First-principles data

compound	system	theory	remark	result
a-Ge16Si11P6Se67	-	r²SCAN+rVV10	a learned potential made the glass; its conductivities tend to be high	Cahill-Pohl minimum thermal conductivity at 300 K 0.24 W/mK; κ_min (Cahill-Pohl, high-T limit) 0.25 W/mK; longitudinal sound velocity v_l 2.12 km/s; transverse elastic wave velocity 1.13 km/s
a-Ge32Sb15Se28Te25	-	r²SCAN+rVV10	a learned potential made the glass	mass density 5.30 g/cm^3
amorphous 62.9SiO2–14.3La2O3–22.9TiO2 (mol%)	-	r²SCAN+rVV10	a learned potential made the glass	Cahill-Pohl minimum thermal conductivity at 300 K 0.91 W/mK; κ_min (Cahill-Pohl, high-T limit) 1.0 W/mK; longitudinal sound velocity v_l 4.97 km/s; transverse elastic wave velocity 2.77 km/s
a-As19Ge6Se75	-	r²SCAN+rVV10	a learned potential made the glass	mass density 4.33 g/cm^3
amorphous Si75Ba25 oxynitride with 51% N	-	r²SCAN+rVV10	a learned potential made the glass	Born effective charge averaged over Ba atoms 2.68 e; Born effective charge averaged over N atoms -2.28 e; Born effective charge averaged over O atoms -1.95 e; Born effective charge averaged over Si atoms 3.05 e
amorphous 62.8HfO2–16.3Bi2O3–20.9SiO2 (mol%)	-	r²SCAN+rVV10	a learned potential made the glass	constant-volume specific heat (harmonic approximation, 500 K) 0.332 J g⁻¹ K⁻¹; constant-volume specific heat (harmonic approximation, 600 K) 0.344 J g⁻¹ K⁻¹
amorphous ZrO2	Fe on Zr's site	HSE06 hybrid DFT	this method missed its lab check; a learned potential made the glass; only 3 of 6 sites gave a value	standard deviation over sites of the vertical charge transition level above the VBM, charge -3 to -2 0.39 eV
Ni82P13Al5 metallic glass	-	r2SCAN meta-GGA	a learned potential made the glass	constant-volume specific heat (harmonic approximation, 100 K) 0.242 J g⁻¹ K⁻¹; constant-volume specific heat (harmonic approximation, 150 K) 0.330 J g⁻¹ K⁻¹; constant-volume specific heat (harmonic approximation, 200 K) 0.378 J g⁻¹ K⁻¹; constant-volume specific heat (harmonic approximation, 250 K) 0.406 J g⁻¹ K⁻¹; constant-volume specific heat (harmonic approximation, 300 K) 0.422 J g⁻¹ K⁻¹; constant-volume specific heat (harmonic approximation, 400 K) 0.440 J g⁻¹ K⁻¹